Simulation summary

r2SCAN meta-GGA run on orthorhombic Sr4Mn2V2O9 (Fmmm) finished: net magnetic moment = 0.33 μB per atom
DFT (PBE) run on CoPd5Br2, 2D form finished: net magnetic moment = 0.53 μB per atom
optB88-vdW run on rhombohedral Ti3FeSi4 (R3) finished: net magnetic moment = 0.07 μB per atom
WC run on orthorhombic Cr2NbN3 (Immm) finished: net magnetic moment = 0.73 μB per atom
DFT (PBE) run on hexagonal CrNbN2 (P-6m2), spins ferromagnetic finished: net magnetic moment = 0.16 μB per atom
DFT (PBEsol) run on Ba3FeN3 (P63/m), -3% biaxial strain in the (0001) plane finished: net magnetic moment = 0.00 μB per atom
PBE+U run on Sr2CoTl2O6 (Cmce) finished: net magnetic moment = 0.23 μB per atom
DFT (PBE) run on orthorhombic PtCo3Si4 (Amm2), +1.5% biaxial strain in the (010) plane finished: net magnetic moment = 0.20 μB per atom
HSE03 run on hexagonal InMnO3 (P6_3/mmc), spins alternating (0001) planes finished: net magnetic moment = 0.00 μB per atom
DFT (PBEsol) run on monoclinic MnFeNi2 (C2/m) (remark: not the ground state) finished: net magnetic moment = 1.35 μB per atom
DFT (PBEsol) run on tetragonal ordered Fe2Sb0.5As0.5 (P4mm) finished: net magnetic moment = 1.16 μB per atom
BLYP run on tetragonal La2FeAlO6 (I4/m) finished: net magnetic moment = 0.49 μB per atom